Calculated properties

crystal & space group & functional & calculated band gap [eV] \\
\hline
CdGaAlTe$_{4}$ & I-4 & HSE06 & 2.07 \\
Ag$_{2}$Te$_{3}$ & C2/c & HSE06 & 0.60 \\
Cs$_{3}$CuGe$_{4}$ & Pmmn & HSE06 & 1.40 \\
NaSrCoH$_{6}$ & F-43m & HSE06 & 4.47 \\
RaIF & P4/nmm & GW (G0W0 from r²SCAN) & 6.48 \\
NaSnSb & P6$_{3}$mc & r²SCAN+rVV10 & 0.15 \\
Rb$_{2}$P$_{3}$ & Fddd & r²SCAN & 1.34 \\
La$_{4}$Ge$_{3}$ & I-43d & HSE06 & 0.00 \\